r²SCAN+rVV10 on r²SCAN geometries predicts that the recoil ejection of SiF3 from the surface of (100) face of Si0.5Ge0.5, 2×1 reconstructed and covered with one hydrogen per dimer atom, after gaining 2.4 HF units per square nanometer (whole SiF3 group kicked along the outward surface normal, 1 Si–Ge bond to the surface, group's Si atom 1.01 Å below the topmost atom, 1.22 nm² cell, 0 K) (remark: not checked against measurements) has a frozen-atom removal energy (to take neutral SiF3 far away with every atom frozen) of 3.12 eV.
RPBE on r²SCAN geometries gives the recoil ejection of Cl from the surface of Si(100)(2×1) with OH–Si–Si–H dimers all oriented the same way in the row, after Cl replaces 0.8 OH/nm² (T = 0 K, cell area A = 1.18 nm², outward recoil ⊥ surface, Cl bound to 1 surface Si, height −0.14 Å relative to the topmost atom) (remark: the same calculation in r2SCAN missed its lab check on differences between elements' cohesive energies) a frozen-atom removal energy (to take neutral Cl far away with every atom frozen) of 3.93 eV.
PBEsol on r²SCAN geometries gives the recoil ejection of H from the surface of a-SiO2 surface at a free OH coverage of 1.4 per nm² (topmost H, bonded to 1 surface O atom, initial velocity along the outward normal, 1.45 nm² supercell, T = 0 K) (remark: not checked against measurements; a learned potential made the glass) a frozen-atom removal energy (to take neutral H far away with every atom frozen) of 5.62 eV.
r²SCAN+rVV10 on r²SCAN geometries predicts that the recoil ejection of N from the surface of clean GaN(10-10) surface (kick 50° from the outward normal at a random open azimuth to the N atom, which has 3 N-Ga bonds to the surface and is outermost, 0.99 nm² cell at 0 K) (remark: not checked against measurements) has a frozen-atom removal energy (to take neutral N far away with every atom frozen) of 6.99 eV.
PBEsol on r²SCAN geometries gives the recoil ejection of AlF from the surface of fluorinated α-Al2O3(0001), with 15.3 bridging F per nm² (kick along the outward normal to the group AlF as a whole with ligands that it shared with its neighbours, which has 3 Al-O, 2 Al-F and 1 F-Al bonds to the surface and whose Al lies 0.84 Å below the highest atom, 1.37 nm² cell at 0 K) (remark: not checked against measurements) a frozen-atom removal energy (to take neutral AlF far away with every atom frozen) of 13.05 eV.
r²SCAN+rVV10 on r²SCAN geometries gives the recoil ejection of SiF from the surface of β-Si3N4(0001) with 6.0 F and 6.0 NH per nm² (kick 25° from the outward normal at a random open azimuth to the group SiF as a whole, which has 3 Si-N bonds to the surface and whose Si lies 1.28 Å below the highest atom, 1.50 nm² cell at 0 K) (remark: not checked against measurements) a frozen-atom removal energy (to take neutral SiF far away with every atom frozen) of 13.46 eV.
r2SCAN predicts that the recoil ejection of Br from the surface of (111)-oriented copper with 4.6 × 10¹⁴ bromine atoms/cm² added to its bare surface (primary knock-on atom Br, 0.01 Å deeper than the outermost atom, 3 Br–Cu bonds to the slab, directed along the normal toward vacuum, 0.66 nm² cell, 0 K) (remark: this method missed its lab check on differences between elements' cohesive energies) has a frozen-atom removal energy (to take neutral Br far away with every atom frozen) of 3.25 eV.
r2SCAN predicts that the recoil ejection of OH from the surface of hydroxylated monoclinic HfO2(001), with 7.6 bridging OH per nm² (outward momentum normal to the surface imparted to the entire OH moiety, attached via 2 O–Hf bonds with its O lying 0.51 Å beneath the topmost atom, 1.06 nm² simulation cell, 0 K) (remark: not checked against measurements) has a frozen-atom removal energy (to take neutral OH far away with every atom frozen) of 6.11 eV.